First-principles data

r2SCAN+rVV10 gives ordered HgSiSb1.5P0.5 [C2] an average volume per atom of 27.3 Å³/atom.